Calculated properties

* zircon-type HfSiO4, Cu(Hf) defect, charge +1, spin 2, about C1 symmetry: r²SCAN on HSE06 geometries (remark: a lower, rearranged state exists) net unpaired spin on all copper atoms combined 1.02 electrons, net unpaired spin on all hafnium atoms combined -0.02 electrons, net unpaired spin on all oxygen atoms combined 3.02 electrons, net unpaired spin on all silicon atoms combined -0.03 electrons